We ran HSE06 + SOC on Cd$_{2}$SeS (space group I$\bar{4}$2d, #122) and found that its intrinsic Seebeck coefficient at 900 K with DOS scattering is -962 μV K⁻¹.
When ZnWO4 (space group P21/c) is calculated with r²SCAN + SOC (remark: The undoped crystal's own electrons and holes change the coefficient by 10 μV/K or more up to 10¹⁸ per cm³ at 900 K, and the second set's often at heavier doping and lower temperature too. Those values hang on the gap, and on giving electrons and holes the same relaxation time. r2SCAN usually makes a gap too narrow. HSE06 gives these bands a gap of 2.03 eV), the intrinsic Seebeck coefficient at 600 K with DOS scattering is -127 μV K⁻¹ and the intrinsic Seebeck coefficient at 900 K with DOS scattering is -215 μV K⁻¹.
When BiPd$_{2}$Y (space group Fm$\bar{3}$m, #225) is calculated with HSE06 + SOC, the intrinsic Seebeck coefficient at 300 K with DOS scattering is 12 μV K⁻¹, the intrinsic Seebeck coefficient at 600 K with DOS scattering is 24 μV K⁻¹ and the intrinsic Seebeck coefficient at 900 K with DOS scattering is 29 μV K⁻¹.
When chalcopyrite BeSiP$_{2}$ is calculated with HSE06 + SOC, the intrinsic Seebeck coefficient at 900 K with DOS scattering is -418 μV K⁻¹.
When ZnBaSi (space group P6$_{3}$/mmc, #194) is calculated with r²SCAN + SOC (remark: The undoped crystal's own electrons and holes change the coefficient by 10 μV/K or more up to 10²¹ per cm³ at 300 K, up to 10²¹ at 600 K and up to 10²¹ at 900 K, and the second set's often at heavier doping and lower temperature too. Those values, of which some even have their sign reversed, hang on the overlap, and on giving electrons and holes the same relaxation time. r2SCAN can close a real gap. HSE06 gives these bands no gap), the intrinsic Seebeck coefficient at 300 K with DOS scattering is 1 μV K⁻¹, the intrinsic Seebeck coefficient at 600 K with DOS scattering is 3 μV K⁻¹ and the intrinsic Seebeck coefficient at 900 K with DOS scattering is 9 μV K⁻¹.
When Al$_{2}$Ca$_{3}$P$_{4}$ (space group C2/c, #15) is calculated with r²SCAN + SOC, the intrinsic Seebeck coefficient at 900 K with DOS scattering is 576 μV K⁻¹.
When Zn2Sn2Sb3As (space group C2) is calculated with HSE06 + SOC, the intrinsic Seebeck coefficient at 300 K with DOS scattering is -587 μV K⁻¹, the intrinsic Seebeck coefficient at 600 K with DOS scattering is -290 μV K⁻¹ and the intrinsic Seebeck coefficient at 900 K with DOS scattering is -192 μV K⁻¹.
We ran HSE06 + SOC on In$_{2}$Te$_{5}$ (space group I4/m, #87) and found that its intrinsic Seebeck coefficient at 900 K with DOS scattering is -548 μV K⁻¹.
When WMoSeS3 (space group P3m1) is calculated with r²SCAN + SOC (remark: The undoped crystal's own electrons and holes change the coefficient by 10 μV/K or more up to 10¹⁹ per cm³ at 900 K, and the second set's often at heavier doping and lower temperature too. Those values hang on the gap, and on giving electrons and holes the same relaxation time. r2SCAN usually makes a gap too narrow. HSE06 gives these bands a gap of 1.08 eV), the intrinsic Seebeck coefficient at 600 K with DOS scattering is -72 μV K⁻¹ and the intrinsic Seebeck coefficient at 900 K with DOS scattering is -64 μV K⁻¹.
When In2Te3 (space group I41md) is calculated with HSE06 + SOC, the intrinsic Seebeck coefficient at 900 K with DOS scattering is 427 μV K⁻¹.
When defect zinc-blende Si$_{3}$P$_{4}$ is calculated with HSE06 + SOC, the intrinsic Seebeck coefficient at 600 K with DOS scattering is -586 μV K⁻¹ and the intrinsic Seebeck coefficient at 900 K with DOS scattering is -435 μV K⁻¹.
When Sn$_{4}$Bi$_{2}$Se$_{7}$ (space group C2/m, #12) is calculated with HSE06 + SOC, the intrinsic Seebeck coefficient at 300 K with DOS scattering is -17 μV K⁻¹, the intrinsic Seebeck coefficient at 600 K with DOS scattering is -31 μV K⁻¹ and the intrinsic Seebeck coefficient at 900 K with DOS scattering is -36 μV K⁻¹.